DFT results

Al2B2N3As (Pmm2, no. 25) | HSE06@PBE | calculated electronic band gap: 1.92 eV